Compound, Case, Theory, Remark, Polar displacement of the metal sublattice along the M–O chain axis [angstrom]
single-layer NbOI2-type TaOClI in which Cl and I occupy alternate bridge sites and each short metal pair straddles a bridging Cl, relaxed from a polar initial structure, DFT (LDA), the same calculation in r2SCAN+rVV10 missed its lab check; it has no polar well, 0.000